LC-ωPBE-D3(BJ)/SMD//B3LYP-D4 gives the aqueous cleavage of the Si-O bond of Si(OH)2-O in the ring Si(OH)2O(SiH2O)3 (a cluster model of SiO2) by water (helped by H3PO4) (3 further explicit waters, etchant at 1 mol/L, associative path) (remark: this method missed its lab check; the change with temperature is unreliable) a lg(k/s⁻¹) per bond from Eyring theory at 80 °C and c(etchant) = 1 mol/L of -2.9 and a lg(k/s⁻¹) per bond from Eyring theory at 160 °C and c(etchant) = 1 mol/L of -2.3.
r2SCAN-D4/SMD//B3LYP-D4 gives the aqueous cleavage of the Ge-O bond of GeCl(OH)2-OGeH3 (a cluster model of GeO2) by HCl (3 further explicit waters, etchant at 1 mol/L, its parts already together, associative path) (remark: this method missed its lab check; the change with temperature is unreliable) a log10 k (Eyring, per bond, k in s⁻¹, 80 °C, 1 M preassociated etchant) of 6.2.
LC-ωPBE-D3(BJ)/SMD//B3LYP-D4 gives H3O⁺-assisted hydrolysis of SiH2(GeH3)–GeH3 (a cluster mimicking SiGe) at the Si–Ge bond in water (3 further explicit waters, etchant at 1 mol/L, direct path with no adduct) (remark: this method missed its lab check; the change with temperature is unreliable; probably too high, as the hydronium must stay beside the bond; ωB97M-V's barriers for Ge and SiGe are far above those from measured etch rates) a lg(k/s⁻¹) per bond from Eyring theory at 80 °C and c(etchant) = 1 mol/L of -15.0 and a lg(k/s⁻¹) per bond from Eyring theory at 160 °C and c(etchant) = 1 mol/L of -11.7.
LC-ωPBE-D3(BJ)/SMD//B3LYP-D4 predicts that the aqueous cleavage of the Si-N bond of SiF3-N(SiH3)2 (a cluster model of silicon nitride) by NH2OH (by its O) (3 further explicit waters, etchant at 1 mol/L, associative path) (remark: this method missed its lab check; the change with temperature is unreliable; ωB97M-V's Si-N barriers are far below those from measured etch rates) has a lg(k/s⁻¹) per bond from Eyring theory at 80 °C and c(etchant) = 1 mol/L of 4.1.
ωB97M-V/C-PCM//B3LYP-D4 gives aqueous-phase acidic Si–Cl hydrolysis with H3O⁺ in a Si(SiH3)3–Cl cluster representing silicon after halogen etching (3 further explicit waters, etchant at 1 mol/L, associative path) (remark: this method missed its lab check; the change with temperature is unreliable; probably too high, as the hydronium must stay beside the bond) a lg(k/s⁻¹) per bond from Eyring theory at 80 °C and c(etchant) = 1 mol/L of -2.8 and a lg(k/s⁻¹) per bond from Eyring theory at 160 °C and c(etchant) = 1 mol/L of -1.9.
LC-ωPBE-D3(BJ)/SMD//B3LYP-D4 predicts that the breaking of the silicon-silicon bond in Si(OH)3-SiH3 (a molecular model of silicon) by HF under aqueous conditions (no further explicit waters, etchant at 1 mol/L, direct path with no adduct) (remark: this method missed its lab check; the change with temperature is unreliable) has a lg(k/s⁻¹) per bond from Eyring theory at 80 °C and c(etchant) = 1 mol/L of -12.6.
DLPNO-CCSD(T)/CBS//B3LYP-D4 plus ωB97M-V/SMD solvation gives Ge-H bond cleavage in Ge(SiH3)(OH)2-H (SiGe cluster model) by aqueous HF (3 further explicit waters, etchant at 1 mol/L, direct path with no adduct) (remark: this method missed its lab check; the change with temperature is unreliable; a lower path may exist; ωB97M-V's barriers for Ge and SiGe are far above those from measured etch rates) a lg(k/s⁻¹) per bond from Eyring theory at 80 °C and c(etchant) = 1 mol/L of -8.3.
DLPNO-CCSD(T)/CBS//B3LYP-D4 plus ωB97M-V/SMD solvation gives the aqueous cleavage of the Si-H bond of Si(SiH3)3-H (a cluster model of silicon) by water (helped by F⁻) (3 further explicit waters, etchant at 1 mol/L, associative path) (remark: this method missed its lab check; the change with temperature is unreliable) a lg(k/s⁻¹) per bond from Eyring theory at 80 °C and c(etchant) = 1 mol/L of -9.2.
r2SCAN-D4/SMD//B3LYP-D4 gives the aqueous reaction in which the HO2⁻ anion oxidizes the silicon–germanium bond of the SiGe model cluster Si(GeH3)3-GeH3 (3 further explicit waters, etchant at 1 mol/L, multistep oxidation) (remark: this method missed its lab check; the change with temperature is unreliable; ωB97M-V's barriers for Ge and SiGe are far above those from measured etch rates) a lg(k/s⁻¹) per bond from Eyring theory at 80 °C and c(etchant) = 1 mol/L of 5.2.
PBE0-D3(BJ)/SMD//B3LYP-D4 predicts that the aqueous reaction between the OH⁻ anion and Si(OH)2F-H that breaks the Si–H bond (3 further explicit waters, etchant at 1 mol/L, associative path) (remark: this method missed its lab check; the change with temperature is unreliable) has a lg(k/s⁻¹) per bond from Eyring theory at 80 °C and c(etchant) = 1 mol/L of 5.9.
PBE0-D3(BJ)/SMD//B3LYP-D4 gives aqueous In-O scission with HCl as the etching species (In(OH)2(H2O)-OIn(OH)2(H2O) cluster for In2O3) (3 further explicit waters, etchant at 1 mol/L, its parts already together, a path on which the metal first binds the new group) (remark: this method missed its lab check; the change with temperature is unreliable; the metal has fewer neighbors than in many solids, so may react far more easily than its film; the metal may hold too few waters; ωB97M-V's barriers on metals are below measured ones; forms with a further bridge, which can be much lower, were left out) a log10 k (Eyring, per bond, k in s⁻¹, 80 °C, 1 M preassociated etchant) of 8.5.
LC-ωPBE-D3(BJ)/SMD//B3LYP-D4 gives the breaking of the silicon-silicon bond in Si(OH)F2-SiH3 (a molecular model of silicon) by HF under aqueous conditions (3 further explicit waters, etchant at 1 mol/L, associative path) (remark: this method missed its lab check; the change with temperature is unreliable) a lg(k/s⁻¹) per bond from Eyring theory at 80 °C and c(etchant) = 1 mol/L of -5.6.